First-principles data

With HISS, we obtain for ordinary Al–O bond in the vicinity of the interface of amorphous Al2O3 on amorphous InGaZnO4 (0.8 Å into the amorphous Al2O3 from interface 2, total charge 0, reaction: Al-O + H2 → Al-H + H-O) (remark: one path at one site in one model; not checked against measurements) an Ea,fwd of 0.69 eV. Calculations on a silicon dangling bond back-bonded to three oxygen atoms near the interface of SiO2 with Si0.75Ge0.25(001) coherently strained to Si (3.6 Å into the amorphous SiO2 from interface 2, total charge 0, reaction: Si• + H2 → Si-H + H) with RPBE (remark: one path at one site in one model; the same calculation in HSE06 missed its lab check) yield an Ea,fwd of 0.57 eV. Calculations on regular Si-Si bond near the Si4O5N2/Si(001) interface (1.0 Å into the Si from interface 1, total charge 0, reaction: Si-Si + HF → Si-F + H-Si) with HISS (remark: one path at one site in one model; not checked against measurements) yield an Ea,fwd of 1.57 eV, a reverse barrier of 2.12 eV and an EFS − EIS of -0.55 eV. With HISS, we obtain for regular O site near the interface between amorphous InGaZnO4 and amorphous SiO2 on top of it (3.0 Å into the amorphous SiO2 from interface 2, total charge +1, reaction: O-H → H on another O, sought towards the channel's middle) (remark: one path at one site in one model; not checked against measurements) an Ea,fwd of 0.19 eV, a reverse barrier of 0.39 eV and an EFS − EIS of -0.20 eV. Calculations on an N dangling bond (backed by two Si) near the interface of nitrided SiO2 on Si(001) (1.9 Å into the amorphous SiO2 from interface 2, total charge -1, reaction: N-H + H in a bond of the channel → bare N + H2) with r²SCAN (remark: one path at one site in one model; the bonds that change differ from those named; not checked against measurements) yield an Ea,fwd of 1.16 eV, a reverse barrier of 0.12 eV and an EFS − EIS of 1.05 eV. With HSE06, we obtain for oxygen vacancy (V_O) close to the interface between amorphous Al2O3 and amorphous In3GaZn2O8 (0.4 Å into the amorphous In3GaZn2O8 from interface 1, total charge +1, reaction: H in the O vacancy → the vacancy + H on a nearby anion) (remark: one path at one site in one model; not checked against measurements) an Ea,fwd of 1.71 eV, a reverse barrier of 1.61 eV and an EFS − EIS of 0.10 eV. Calculations on a near-interface Si dangling bond with two C and one N back-bonds at nitrided SiO2 on 4H-SiC(11-20) (0.6 Å into the 4H-SiC from interface 2, total charge 0, reaction: Si-H + H2O → Si-OH + H2) with RPBE (remark: one path at one site in one model; an end point may not be fully relaxed; not checked against measurements) yield an Ea,fwd of 0.38 eV, a reverse barrier of 2.46 eV and an EFS − EIS of -2.08 eV.